First-principles data

Crystal & Symmetry & Case & Method & Remark & Result \\
\hline
cubic Y2O3 & Ia-3 & Zn on Y's site, on the 24d site with 6 O neighbours at a mean 2.28 Å & r²SCAN & this charge state isn't settled & Bader charge of the Zn atom in charge state +3 1.41 e \\
amorphous SiO2 with 4.1 OH per nm² & - & C atom (in C12H14Hf; bonded to 3 H and C; one of 2 alike) of the adsorbed product of the step O-H* + O-Hf(MeCp)2(OMe)* → (O)2Hf(MeCp)2* + MeOH (earlier: Hf(MeCp)2Me(OMe) binds at O-H and loses Me as CH4), coverage 0.69 per nm² & r²SCAN+rVV10 & one small patch, and a learned potential made the glass; the surface is metastable, as it has a lower form; the product may have lower forms & internuclear distance of the carbon-hydrogen bond 1.09 Å; length of the C–C bond 1.49 Å; height z (z = 0 at the top heavy atom of the adsorbate-free surface) 2.1 Å \\